Formula & Symmetry & Theory & Computed band-gap energy [eV] \\
\hline
ScGaTe3 & Pnma & G0W0 with spin-orbit coupling & 1.5 \\